First-principles data

Compound; Theory; Remark; Result
the reaction Co(CH2CHCH2)(CO)* → Co(CO)* + CH2CHCH2* on Co/Si-terminated CoSi(100); optB88-vdW//rev-vdW-DF2; this method puts whole depositions too far uphill; energy change of the surface reaction, each species adsorbed on its own 0.32 eV
Al(CH₃CH(CH₂)CH₃)3Cl(ad) → Al(CH₃CH(CH₂)CH₃)3(ad) + Cl(ad) on RuAl(100) (Al-terminated); r2SCAN+rVV10//rev-vdW-DF2; the same calculation in rev-vdW-DF2 missed its lab check; reaction barrier measured from the adsorbed reactant 0.96 eV